Computed values

When the band of the O-H stretch of OH bonded to Si (2 modes per cell) at the reacting site before the step O-H* + SiHCl3 → O-SiHCl2* + HCl on amorphous SiO2 with 4.1 OH per nm² (1.5 nm² cell) is calculated with rev-vdW-DF2 (remark: not checked against measurements; one small patch, and a learned potential made the glass), the infrared intensity (per cell, field normal to the surface) is 61 km/mol. We ran r2SCAN+rVV10 on the band of the symmetric stretch of H bonded to Ge and Si (one mode per cell) at the reacting site after the step Ge2H6(g) → Ge2H5* + H* (at neighbouring atoms of two dimers in one row (bare Si and bare Si)) on clean Si(001)-2×1 (2.4 nm² cell) (remark: not checked against measurements; this method's intensities are noisy on Si and Ge, and weak ones by twofold or more; the product may have lower forms) and found that its infrared intensity (per cell, field normal to the surface) is 0.0 km/mol.